First-principles data

Formula; Case; Theory; Remark; ¹⁷O quadrupolar coupling constant C_Q [MHz]
amorphous form of InGaZnO4; "O atom (bonded to 1 In, 1 Ga and 1 Zn; 3.19 Å from the defect) at interstitial H (charge +1; as a hydroxyl; nearest metals Ga at 2.5 Å, Ga at 2.6 Å, In at 2.6 Å, Ga at 2.9 Å and Zn at 3.1 Å)"; HSE06 on r2SCAN geometries; "such values missed their lab check; a learned potential made the glass"; 4.04